Simulation summary

Compound  Symmetry  Case  Theory  Remark  ΔE_sub [eV]
VZrTiN3  P3m1  substitutional C on the N site (next to 3 Ti and 3 V), substitution level 1/12  RPBE  doubtful: it includes the strain energy of another functional's geometry  1.0
MgTaNbO6  P-421m  Mo substituting for Nb, 1 in 4  r²SCAN  -  3.3
Ti3W3Al2C4  P-3m1  substitutional Ta on the Ti site (3-fold site), substitution level 1/12  PET-OMAD-S (machine-learned potential)  -  0.8
TaN  P-62m  O substituting for N, 1 in 18  GGA-PBE  doubtful: it includes the strain energy of another functional's geometry  -0.4
icosahedral boron arsenide (B6As)  -  substitutional Se on the As site, substitution level 1/4  r²SCAN  doubtful: it includes the strain energy of another functional's geometry  1.6
In2TeP  R-3m  Se substituting for P, 1 in 7  GGA-PBE  -  -0.9
ScGaO3  R-3  substitutional Zn on the Sc site, substitution level 1/8  GGA-PBE  -  7.0
ZrSe2  P-3m1  substitutional Sb on the Se site, +0.75% biaxial strain in the (0001) plane, 1/18 doping  GGA-PBE  doubtful: it includes the strain energy of another functional's geometry  2.3
Heusler NbRu2Al  -  substitutional Zn on the Al site, substitution level 1/8  r²SCAN  -  1.5
MoP  P3m1  C substituting for P, 1 in 18  GGA-PBE  -  2.2
Ag5HgSn2  Pm  substitutional Cd on the Sn site (site 1 of 2), substitution level 1/8  GGA-PBEsol  -  -0.3
Co  Fm-3m  Cu substitutional, substitution level 1/27  GGA-PBE  -  0.3